Simulation summary

4H-SiC, Si-B pair (Si_C–B_C), 4H polytype, charge 0, spin 1/2, on the quasi-cubic site of C and the quasi-cubic site of C, about C1 symmetry, nucleus: C with 4 Si at 1.88 to 1.89 Å, 3.11 Å from the atom with the most spin by r2SCAN on HSE06 geometries (remark: in a test radical the isotropic part was over 25% off the all-electron value) -> A_iso(¹³C) 24.6 MHz, b(¹³C) (where A∥ = a + 2b) 5.63 MHz
C (space group Fd-3m), B on C's site next to B on C's site, charge -1, spin 1/2, about D3d symmetry, nucleus: C with 3 C at 1.53 to 1.54 Å and 1 B at 1.56 Å, 1.56 Å from the atom with the most spin, mean of 6 alike by r2SCAN on HSE06 geometries (remark: in a test radical the isotropic part was over 25% off the all-electron value) -> A_iso(¹³C) 3.96 MHz, b(¹³C) (where A∥ = a + 2b) 3.28 MHz